h-boron nitride, N-on-B antisite defect adjacent to a Be dopant on a B site, at the measured lattice, charge 0, spin 1/2, about Cs symmetry, nucleus: B with 3 N at 1.43 to 1.48 Å, 2.47 Å from the atom with the most spin; DD-PBE0 on HSE06 geometries; ¹¹B Fermi contact term A_iso -3.05 MHz; A_dip(¹¹B) (A∥ = A_iso + 2A_dip) 0.71 MHz; e²qQ/h for ¹¹B 3.46 MHz; local spin population from Voronoi analysis 0.009 electrons